W substituting for Ta in M'-YTaO4 in P2/c (1 in 4) was studied in PBE, where its cell spin magnetic moment equals 1 μ_B and its maximum local spin moment equals 0.891 μ_B.
Within PBEsol, a sheet of ordered PbSnSe0.5S1.5 is found to have an average in-plane Young's modulus Y2D of 51.45 N/m.